Computed values

Within DFT-r2SCAN, InSc3O6 [Cm] is found to have a lattice parameter along the a axis of 11.94 angstrom, a b lattice parameter of 3.192 angstrom, a unit-cell edge length c of 6.813 angstrom, a D_calc of 4.617 g/cc, a mean nearest-neighbour distance of 2.050 angstrom and a cell angle beta (conventional cell) of 106.8 deg.
Within DFT-HSE06, the (11-20) NaBeP surface [P6_3/mmc] (7.3 Å film) is found to have a theoretical lowest direct bandgap of 2.477 eV.
the (11-20) Rb2RhF6 surface [P-3m1] (11.8 Å film) was studied in r2SCAN+D3(BJ), where its net spin moment equals 0.11 μB/atom.
In substituting for Zn (8-fold site) in Ca3Zn4 [C2/m] (1 in 20) was studied in DFT-PBEsol, where its average DOS within approximately ±0.4 eV of the Fermi level equals 0.671 states/eV per atom.
Within DFT-HSE06, a neutral B interstitial defect in Ti2InN [R3m] (28-atom cell, from the pure elements) (remark: doubtful: it includes the strain energy of another functional's geometry) is found to have a formation enthalpy of 2.06 eV.
A neutral Nb vacancy (site 4 of 5) in Nb5WC2N4 [P3m1] (48-atom cell) was studied in r2SCAN+D3(BJ)-ATM, where its average DOS within approximately ±0.4 eV of the Fermi level equals 0.260 states/eV per atom.
Within r2SCAN+rVV10, the (110) Co3CuAl2 surface [P4mm] (5.9 Å film) is found to have a net spin moment of 0.79 μB/atom.
Within DFT-PBEsol, a neutral Te monovacancy in Zr2SnSiTe2 [P-4m2] (24-atom cell, from the pure elements) is found to have a formation enthalpy of 3.01 eV.
A Cu atom occupying a S lattice site (site 2 of 3) in pentavanadium octasulfide [C2/m] (1 in 16) was studied in DFT-r2SCAN, where its theoretical HOMO-LUMO gap equals 0.000 eV.
A Ba atom occupying a Mg lattice site in MgRh2 [Fd-3m] (1 in 8) was studied in optB88-vdW (remark: doubtful: it includes the strain energy of another functional's geometry), where its ΔE_sub equals 0.89 eV.
HfTaMn2 [P4/mmm] was studied in DFT-PBEsol, where its net spin moment equals 0.09 μB/atom.
Within r2SCAN+D3(BJ), a neutral Hf monovacancy (site 1 of 2) in CuInHf2O6 [R3] (40-atom cell) is found to have an average outward relaxation of the first-neighbor shell around the defect of 0.217 angstrom and a maximum host-atom displacement Δr_max of 0.855 angstrom.
Within BEEF-vdW, the (010) Ba3LaO4 surface [C2/m] (9.4 Å film) (remark: doubtful: it includes the strain energy of another functional's geometry) is found to have a surface energy γ of 0.72 J/m².
Within DFT-PBEsol, MoRhPt [I4mm] is found to have an elastic constant C13 of 210.7 GPa, an elastic constant C33 of 451.9 GPa, an elastic constant C44 of 158.8 GPa, a Poisson's ratio from the Hill-averaged bulk and shear moduli of 0.288, a vL (polycrystal) of 5.603 km/s and a polycrystalline shear wave velocity of 3.055 km/s.
Zr6PtGe2 [P31m] was studied in r2SCAN+SOC, where its average DOS within approximately ±0.4 eV of the Fermi level equals 0.916 states/eV per atom.
Within HISS, In6GaP5As2 [Cm] is found to have a theoretical maximum gap around the Fermi energy of 1.011 eV and a theoretical HOMO-LUMO gap of 1.011 eV.